First-principles data

r2SCAN+rVV10//rev-vdW-DF2 predicts that SiHN(CH3)2* → SiN(CH3)2* + H* on the Si-terminated NbSi2(10-12) surface (remark: the same calculation in rev-vdW-DF2 missed its lab check) has an activation energy from the adsorbed reactant of 0.13 eV.

DFT (r2SCAN) predicts that C on Al's site next to Hf on Al's site in alpha-Al2O3 (R-3c) (charge +2, C3 symmetry, atom: the defect's C, with 3 O as neighbours) has a highest local vibrational mode (LVM) frequency with only this atom allowed to move of 1236 cm⁻¹, a second-highest vibrational wavenumber from the single-atom partial Hessian (all other atoms frozen) of 1233 cm⁻¹ and an Einstein wavenumber along the softest principal axis (all other atoms fixed) of 735 cm⁻¹.

transition-state theory on rev-vdW-DF2//r2SCAN+rVV10 gives the reaction [C4H10O3P]* + HfCp(NMe2)3 → NMe2* + [C4H10O3P]Hf(C5H5)(NMe2)2* (HfCp(NMe2)3 = (cyclopentadienyl)tris(dimethylamido)hafnium) at a full inhibitor layer of butylphosphonic acid (bound by BuPO3H2 → PC4H10O3* + ½ H2; 5.4 per nm²) on Cu(111) (clean surface) (1.48 nm² cell, gas at 10 Pa) (remark: not checked against measurements; a higher saddle may lie on the way; a product has no bond to the surface, and might desorb; a surface atom is drawn up, over an unknown barrier; an inhibitor lifts off the surface, over an unknown barrier; from a constrained structure, not a true saddle; the product can fall back, so it assumes a further step that takes 1 s; the true top may be higher; with estimated vibrations) a log₁₀ of the net reaction rate per surface site (s⁻¹) at 150 °C, side reactions ignored of -15.9, a log₁₀ of the net reaction rate per surface site (s⁻¹) at 250 °C, side reactions ignored of -15.8 and a log₁₀ of the net reaction rate per surface site (s⁻¹) at 350 °C, side reactions ignored of -15.8.

DFT (r2SCAN) gives an In atom (neighbours O at 2.05, 2.10, 2.17, 2.19 and 2.21 Å; nearest metal Ga at 2.97 Å; 2.49 Å from the defect) at an O vacancy (charge +1; the missing O was bonded to 3 In and 1 Zn; nearest metals In at 1.8 Å, Zn at 1.9 Å, In at 2.5 Å, In at 2.6 Å and Ga at 3.5 Å) in amorphous InGaZnO4 (remark: not checked against measurements; a learned potential made the glass; this method's Ga and In couplings were 30 to 70% too small in two measured radicals; the isotropic part lacks core polarization; this form is never the stable one in HSE06) an isotropic hyperfine parameter a for In-115 of -22.6 MHz, a ¹¹⁵In hyperfine coupling tensor principal component (smallest in magnitude) of -20.0 MHz, a ¹¹⁵In HFCC (intermediate-magnitude principal component) of -23.8 MHz and a strongest principal hyperfine coupling to the indium-115 nucleus of -24.2 MHz.

r2SCAN molecular dynamics predicts that one impact of a neutral 36 eV Ar atom on graphite (0001) (incident along the normal, aimed at a point 0.1 Å from the highest C atom, on a line that passes 0.10 Å from C at the top and 1.36 Å from C at the top, slab at 0 K) (remark: not checked against measurements; one trajectory, not a mean) has a kinetic energy retained by the reflected argon of 7.75 eV, an E_f/E_i of the scattered Ar of 21.5 %, a final polar angle of the scattered Ar atom relative to the surface normal of 2 ° and a θ_scat of reflected Ar (measured from the incident direction) of 178 °.

PBE0-D3(BJ)//ωB97X-D3(BJ) predicts that gaseous ReBr (name: rhenium monobromide) (remark: not checked against measurements; a ground state's spin is unsure) has an ionization energy without geometry relaxation of 7.86 eV, an ionization energy (adiabatic) of 7.58 eV, an electron affinity (vertical) of 1.66 eV and an adiabatic electron affinity E_ea of 1.69 eV.

HSE06 (partly with r2SCAN force constants) + T-matrix and Boltzmann transport predicts that a substitutional Mn impurity at the Si site in 3C-silicon carbide (charge +1, 2 unpaired electrons, no free-carrier scattering, 1e20 defects/cm³, 300 K, relaxation-time approximation) (remark: the same calculation in r2SCAN missed its lab check on dopants that give free carriers; the defect's scattering is probably a little low; leaves out scattering by the defect's spin or reorientation; may not be converged in the phonon mesh; from a small supercell, whose images affect the defect strongly) has a phonon frequency f_50 at 50% of the accumulated κ_ph of 3.1 THz and a mean free path below which phonons carry 50% of the heat of 1100 nm.

HSE06 ΔSCF predicts that a Si atom (bonded to 3 O at 1.61 to 1.62 Å and 1 Si at 2.32 Å; 1.4 Å from the defect's centre; 5.1 Å into the amorphous SiO2 from the interface) at an O vacancy (charge 0; 5.3 Å into the amorphous SiO2 from the interface) in a stack of SiO2 on Si(001) (remark: atoms' shifts narrowly missed their lab check; one small model of the interface; the frozen core made Si's shifts 12% too large in test molecules) has a Si 2p core-level shift relative to the same atom in the defect-free structure of -0.73 eV.

r2SCAN+rVV10 predicts that the reaction HfCp(NMe2)3 → Hf(C5H5)(NMe2)2* + NMe2* (HfCp(NMe2)3 = (cyclopentadienyl)tris(dimethylamido)hafnium) at a full inhibitor layer of thiophene (bound by thiophene → C4H4S*; 2.5 per nm²), less one molecule per cell, on Ru(0001) (clean surface) (1.57 nm² cell) (remark: not checked against measurements) has an energy change of reaction from isolated reactants to adsorbed products of -0.32 eV.

rev-vdW-DF2 predicts that the cyclo[CCCH2CHCHCHCH2CH] surface species on rhodium (111) (remark: this method missed its lab check) has a formation energy referenced to gas-phase CH4 and H2 of 7.09 eV.

r2SCAN+rVV10 predicts that HF/anatase-TiO2(101) (coverage 5.2 nm⁻², clean starting surface) (1.16 nm² cell) has a q_O from Bader analysis before modification, averaged over surface O that will bond to 1 added H of -1.04 e, an avg. Bader partial charge, surface O carrying 1 added H, after modification of -1.23 e, an avg. O-Ti back bond length, surface before modification, intact bonds, surface O with 1 added H of 1.829 Å and an average length of the unbroken O–Ti back bonds after surface modification, for surface O atoms with 1 added H attached of 1.994 Å.

rev-vdW-DF2 predicts that the dissociation of adsorbed CH3CC into adsorbed CH2CC and H on the Al/Sc-terminated Al3Sc(111) surface (remark: not checked against measurements) has a reaction energy with each species adsorbed separately of 0.31 eV.